calcium yttrium osmium oxide (Ca₂YOsO₆) [P2₁/c]; r2SCAN shifted to the HSE06 gap; refractive index for 589 nm light polarised at an angle of 22° to the a-axis 2.20; real part of the refractive index for E ∥ b at 589 nm 2.22; n at 589 nm along the indicatrix axis 12° from the crystallographic c axis 2.26